Computed values

Q: What does a learned potential, on slabs that it relaxed and DFT didn't give for CrB-type LaGa (space group Cmcm)?
A: The ⟨γ⟩_Wulff (MLIP-relaxed slabs, not DFT-relaxed) is 0.95 J/m², the area fraction of the dominant facet family in the Wulff shape (MLIP-relaxed slabs, no DFT relaxation) is 43 %, the flatness of the Wulff polyhedron based on surface slabs relaxed only with a machine-learned force field is 1.31, the Wulff shape elongation (MLIP-relaxed slabs, no DFT relaxation) is 1.06 and the sphericity of the equilibrium crystal shape from slabs relaxed with a machine-learning potential rather than DFT is 0.89.

Task: estimate the a learned potential, on slabs that it relaxed and DFT didn't result for LaTeF (space group P4/nmm).
Answer: ⟨γ⟩_Wulff (MLIP-relaxed slabs, not DFT-relaxed) 0.60 J/m², area fraction of the dominant facet family in the Wulff shape (MLIP-relaxed slabs, no DFT relaxation) 48 %, flatness of the Wulff polyhedron based on surface slabs relaxed only with a machine-learned force field 1.59, Wulff shape elongation (MLIP-relaxed slabs, no DFT relaxation) 1 and sphericity of the equilibrium crystal shape from slabs relaxed with a machine-learning potential rather than DFT 0.88